Simulation summary

Compound; Space group; System; Theory; Remark; Result
CaLaAlO4; I4mm; Ge substituting for Al, 1 in 5; DFT (r2SCAN); doubtful; "net spin moment of the cell 0.111 μB; largest spin moment on one atom 0.013 μB"
BaO₆SrTi₂; Pm, monoclinic; As dopant on an O site (AsO) (site 4 of 4), site fraction 1/18; DFT (PBEsol); doubtful; "net spin moment of the cell 0.500 μB; largest spin moment on one atom 0.161 μB"
ceria (CeO2); Fm-3m; La substituting for Ce, 1 in 8; DFT (PBE); doubtful; "net spin moment of the cell 0.332 μB; largest spin moment on one atom 0.021 μB"
Al₂Ga₃N₆Sc; Cm, monoclinic; C dopant on a N site (CN) (next to 2 Ga and 2 Sc), doped with 8.33% carbon; DFT-LDA; -; "net spin moment of the cell 1 μB; largest spin moment on one atom 0.632 μB"
4H-I₂Pb; -; In dopant on a Pb site (InPb), site fraction 1/8; PBE+D3(BJ); doubtful: the moment doesn't fit the electron count, so bands are partly filled on this k-mesh; "net spin moment of the cell 0.778 μB; largest spin moment on one atom 0.230 μB"
Al₃CoPtRu; P4mm, tetragonal; Cu dopant on a Ru site (CuRu), site fraction 1/4; DFT (PBEsol); doubtful; net spin moment of the cell 1.618 μB
ordered CsCl₀.₅Br₀.₅; P4/mmm, tetragonal; neutral vacant Br site (VBr), cell size N_atoms = 32; DFT (PBEsol); -; "net spin moment of the cell 1.003 μB; largest spin moment on one atom 0.011 μB"
Si₅Sn; P3m1, trigonal; neutral vacant Si site (VSi) (site 5 of 5), cell size N_atoms = 24; r2SCAN+rVV10; doubtful; "net spin moment of the cell 0.447 μB; largest spin moment on one atom 0.158 μB"
powellite (CaMoO₄); -; N dopant on an O site (NO), doped with 6.25% nitrogen; DFT (PBEsol); -; "net spin moment of the cell 1 μB; largest spin moment on one atom 0.619 μB"
HfSnSe4; P-3m1; Sb substituting for Sn, 1 in 4; PBE+rVV10L; doubtful; "net spin moment of the cell 0.305 μB; largest spin moment on one atom 0.038 μB"
O₅Ta₂; Pbam, orthorhombic; As dopant on an O site (AsO) (site 1 of 3), site fraction 1/20; DFT (PBEsol); -; "net spin moment of the cell 1.003 μB; largest spin moment on one atom 0.372 μB"
NbO₈TaY₂; P2, monoclinic; neutral vacant Y site (VY) (site 1 of 2), cell size N_atoms = 24; DFT (PBE); doubtful: the moment doesn't fit the electron count, so bands are partly filled on this k-mesh; "net spin moment of the cell 1.656 μB; largest spin moment on one atom 0.268 μB"
KLiTe; P4/nmm; As substituting for Te, under -1% of biaxial strain in the (001) plane, 1 in 8; DFT (PBEsol); -; "net spin moment of the cell 1 μB; largest spin moment on one atom 0.536 μB"
trigonal Cr₂K₃NaO₈; -; Br dopant on an O site (BrO) (2-fold site), doped with 4.17% bromine; DFT (PBEsol); -; "net spin moment of the cell 1.001 μB; largest spin moment on one atom 0.793 μB"
beta-Ge₃N₄; -; Al dopant on a Ge site (AlGe), site fraction 1/12; DFT (PBE); doubtful; "net spin moment of the cell 0.007 μB; largest spin moment on one atom 0.001 μB"
ordered Mg₀.₅Zn₀.₅O; R-3m, rhombohedral; Au dopant on a Zn site (AuZn), 25% Au doping, in-plane biaxial strain of -1.5%, (0001) orientation (pseudocubic {111}); DFT (r2SCAN); -; "net spin moment of the cell 1 μB; largest spin moment on one atom 0.497 μB"